Simulation summary

compound, space group, case, theory, remark, result
hexagonal intermetallic TiRhAl, "P63/mmc, no. 194", -, DFT (PBEsol), -, average DOS within approximately ±0.2 eV of the Fermi level 0.693 states/eV per atom; Hill-averaged shear modulus GH 54.38 GPa; isotropic Young's modulus in the Voigt–Reuss–Hill (VRH) scheme 147.7 GPa; elastic constant C11 297.4 GPa; elastic constant C12 148.4 GPa; elastic constant C13 95.86 GPa
rhombohedral LaTaC2 (lanthanum tantalum carbide), "R-3m, no. 166", -, DFT (r2SCAN), -, average DOS within approximately ±0.2 eV of the Fermi level 0.245 states/eV per atom; ⟨vF⟩ 4.612 10⁵ m/s; free-carrier plasma energy averaged over all directions 3.091 eV; in-plane Drude plasma frequency 3.015 eV; Drude plasma energy ħω_p along the c axis 3.236 eV; ρ0λ averaged over transport directions 25.96 10⁻¹⁶ Ω m²
hexagonal YAgAs (yttrium silver arsenide), "P63/mmc, no. 194", using the YPdAs cell parameters, DFT (r2SCAN), -, average DOS within approximately ±0.2 eV of the Fermi level 0.585 states/eV per atom; free-carrier plasma energy averaged over all directions 3.955 eV; in-plane Drude plasma frequency 3.679 eV; Drude plasma energy ħω_p along the c axis 4.455 eV; ρ0λ averaged over transport directions 14.37 10⁻¹⁶ Ω m²; in-plane ρλ product 17.39 10⁻¹⁶ Ω m²
orthorhombic Y2Mn2CoNiGe4, "C222, no. 21", -, DFT (PBEsol), -, average DOS within approximately ±0.2 eV of the Fermi level 0.924 states/eV per atom; spin polarisation in the vicinity of the Fermi level -21.16 %; Hill-averaged shear modulus GH 58.13 GPa; isotropic Young's modulus in the Voigt–Reuss–Hill (VRH) scheme 149.7 GPa; largest local magnetic moment (spin contribution) 2.458 μB; Hill-averaged Poisson ratio 0.288
tetragonal LuRu2P2 (lutetium ruthenium phosphide), "I4/mmm, no. 139", -, DFT (PBEsol), -, average DOS within approximately ±0.2 eV of the Fermi level 0.367 states/eV per atom; Hill-averaged shear modulus GH 107.1 GPa; isotropic Young's modulus in the Voigt–Reuss–Hill (VRH) scheme 271.6 GPa; elastic constant C11 347.4 GPa; elastic constant C12 137.1 GPa; elastic constant C13 115.2 GPa
Al3Sn, Pm-3m, -, hybrid DFT (HSE06), -, average DOS within approximately ±0.2 eV of the Fermi level 0.335 states/eV per atom
cubic intermetallic TaAuCuZn, "F-43m, no. 216", using the HfAuCuZn cell parameters, DFT (r2SCAN), -, average DOS within approximately ±0.2 eV of the Fermi level 0.434 states/eV per atom; ⟨vF⟩ 4.764 10⁵ m/s; free-carrier plasma energy averaged over all directions 4.553 eV; ρ0λ averaged over transport directions 13.11 10⁻¹⁶ Ω m²
tetragonal intermetallic La3ZnIn2, "P4/mmm, no. 123", -, r2SCAN+SOC, -, average DOS within approximately ±0.2 eV of the Fermi level 0.800 states/eV per atom
cubic intermetallic AuLi2Zn, "F-43m, no. 216", -, WC, -, average DOS within approximately ±0.2 eV of the Fermi level 0.315 states/eV per atom; ⟨vF⟩ 9.646 10⁵ m/s
cubic Si4C3Ge, "P-43m, no. 215", at a pressure of 6 GPa, DFT (PBEsol), -, average DOS within approximately ±0.2 eV of the Fermi level 0.149 states/eV per atom
Ni3S2, R32, -, DFT (r2SCAN), -, average DOS within approximately ±0.2 eV of the Fermi level 0.394 states/eV per atom
hexagonal NbSe (niobium selenide), "P-6m2, no. 187", -, hybrid DFT (HSE06), -, average DOS within approximately ±0.2 eV of the Fermi level 0.548 states/eV per atom; ⟨vF⟩ 6.067 10⁵ m/s
NbRuAl, Cmcm, on the lattice of ZrRuAl, r2SCAN+SOC, -, average DOS within approximately ±0.2 eV of the Fermi level 0.525 states/eV per atom
trigonal intermetallic Rh3CoGa2, "P-3m1, no. 164", -, DFT (LDA), -, average DOS within approximately ±0.2 eV of the Fermi level 1.234 states/eV per atom; spin polarisation in the vicinity of the Fermi level -77.72 %; largest local magnetic moment (spin contribution) 1.781 μB
tetragonal intermetallic Ta4FeCo, "I422, no. 97", shear strain of +4.5% between the [110] and [001] directions, DFT (PBEsol), -, average DOS within approximately ±0.2 eV of the Fermi level 0.992 states/eV per atom; strain energy per atom 6.341 meV per atom; τ 3.030 GPa
NbTaWMo, Pmmm, -, HSEsol, -, average DOS within approximately ±0.2 eV of the Fermi level 0.597 states/eV per atom; ⟨vF⟩ 7.343 10⁵ m/s
CaLi2Zn2, I4/mmm, on the lattice of CaCu2Zn2, DFT (PBEsol), -, average DOS within approximately ±0.2 eV of the Fermi level 0.558 states/eV per atom
NiAu2Zn, Fm-3m, -, DFT (PBEsol), -, average DOS within approximately ±0.2 eV of the Fermi level 0.459 states/eV per atom; ⟨vF⟩ 7.623 10⁵ m/s; free-carrier plasma energy averaged over all directions 7.266 eV; ρ0λ averaged over transport directions 7.584 10⁻¹⁶ Ω m²
orthorhombic intermetallic Ba2CaAu, "Amm2, no. 38", -, DFT (r2SCAN), -, average DOS within approximately ±0.2 eV of the Fermi level 1.012 states/eV per atom; ⟨vF⟩ 2.664 10⁵ m/s; free-carrier plasma energy averaged over all directions 2.445 eV; ρ0λ averaged over transport directions 26.58 10⁻¹⁶ Ω m²
WRu3Co2, P-6m2, -, rMS-RPBEl, -, average DOS within approximately ±0.2 eV of the Fermi level 0.942 states/eV per atom; spin polarisation in the vicinity of the Fermi level 3.38 %; largest local magnetic moment (spin contribution) 1.399 μB
rhombohedral CSi3, "R3m, no. 160", -, DFT (LDA), -, average DOS within approximately ±0.2 eV of the Fermi level 0.212 states/eV per atom; ⟨vF⟩ 7.529 10⁵ m/s
trigonal YScCTe, "P-3m1, no. 164", -, vdW-DF, -, average DOS within approximately ±0.2 eV of the Fermi level 0.206 states/eV per atom
PrInSe2, Amm2, -, DFT (PBEsol), -, average DOS within approximately ±0.2 eV of the Fermi level 1.972 states/eV per atom; ⟨vF⟩ 0.474 10⁵ m/s; spin polarisation in the vicinity of the Fermi level 94.71 %; largest local magnetic moment (spin contribution) 2.102 μB
FeAu2Sb, I4/mmm, -, DFT (PBEsol), not the ground state, average DOS within approximately ±0.2 eV of the Fermi level 1.107 states/eV per atom; ⟨vF⟩ 2.952 10⁵ m/s; spin polarisation in the vicinity of the Fermi level -61.53 %; elastic constant C11 117.2 GPa; elastic constant C12 144.8 GPa; elastic constant C13 106.3 GPa
cubic intermetallic TiV2Au, "F-43m, no. 216", -, DFT (PBEsol), -, average DOS within approximately ±0.2 eV of the Fermi level 1.256 states/eV per atom; ⟨vF⟩ 2.196 10⁵ m/s; Hill-averaged shear modulus GH 42.92 GPa; isotropic Young's modulus in the Voigt–Reuss–Hill (VRH) scheme 119.4 GPa; elastic constant C11 240.0 GPa; elastic constant C12 154.8 GPa
MoSi2-type Ti2Pd, "I4/mmm, no. 139", biaxially strained by -4.5% in the (100) plane, DFT (PBEsol), -, average DOS within approximately ±0.2 eV of the Fermi level 0.827 states/eV per atom; ⟨vF⟩ 3.389 10⁵ m/s; strain energy per atom 42.96 meV per atom; mean in-plane normal stress in the tension-positive convention -7.965 GPa
trigonal PbCd2SeTe2, "P3m1, no. 156", using the PbGe2SeTe2 cell parameters, vdW-DF2, -, average DOS within approximately ±0.2 eV of the Fermi level 0.138 states/eV per atom
hexagonal W2Ti3C5 (tungsten titanium carbide), "P-6m2, no. 187", -, DFT (PBEsol), -, average DOS within approximately ±0.2 eV of the Fermi level 0.655 states/eV per atom; spin polarisation in the vicinity of the Fermi level 4.25 %; largest local magnetic moment (spin contribution) 0.166 μB
trigonal HfNbSe3Te, "P3m1, no. 156", -, hybrid DFT (HSE06), -, average DOS within approximately ±0.2 eV of the Fermi level 0.411 states/eV per atom
cubic intermetallic HfPdAgAl, "F-43m, no. 216", -, r2SCAN+rVV10, -, average DOS within approximately ±0.2 eV of the Fermi level 0.362 states/eV per atom; ⟨vF⟩ 5.523 10⁵ m/s
orthorhombic Ti2Mo2CN3, "Imm2, no. 44", -, OFR2, -, average DOS within approximately ±0.2 eV of the Fermi level 0.582 states/eV per atom
orthorhombic Mg2GaGe (magnesium gallium germanide), "Amm2, no. 38", -, DFT (r2SCAN), -, average DOS within approximately ±0.2 eV of the Fermi level 0.163 states/eV per atom; ⟨vF⟩ 9.908 10⁵ m/s; free-carrier plasma energy averaged over all directions 4.748 eV; ρ0λ averaged over transport directions 23.68 10⁻¹⁶ Ω m²